Simulation summary

Task: estimate the HSE result for Mg(Ca) in calcium orthostannate (Pbam, orthorhombic) (substituted fraction x = 1/8) (remark: doubtful: it includes the strain energy of another functional's geometry).
Answer: substitution energy 1.24 eV

Q: What does BEEF-vdW give for As(N) in uranium dinitride (Fm3̄m, cubic) (substituted fraction x = 1/32)?
A: The substitution energy is 4.19 eV.

Q: What does MACE-MPA-0 (machine-learned potential) give for Sc substituting for Cu in delafossite CuAlO2 (R-3m) (1 in 16)?
A: The substitution energy is -2.27 eV.

Q: What does HSE give for Ru(In) (site 1 of 4) in In₈P₇As (Pmmm, orthorhombic) (substituted fraction x = 1/16)?
A: The substitution energy is -0.25 eV.

Task: estimate the r²SCAN result for Pt(Zn) in chalcopyrite zinc silicon arsenide (I4̄2d, tetragonal) (substituted fraction x = 1/10).
Answer: substitution energy 1.20 eV

Q: What does HSE give for Zn substituting for Ag (5-fold site) in La2Ag3InAl4 (P-4m2) (1 in 12)?
A: The substitution energy is -0.25 eV.

Task: estimate the HSE result for Ga(B) (next to 5 B and 1 C) in B₁₃C₂ (R3̄m, rhombohedral) (substituted fraction x = 1/52).
Answer: substitution energy 2.02 eV

Task: estimate the PET-OMAD-S (machine-learned potential) result for Cd(Zn) in CaZnAl (C2/m, monoclinic) (substituted fraction x = 1/12).
Answer: substitution energy 0.02 eV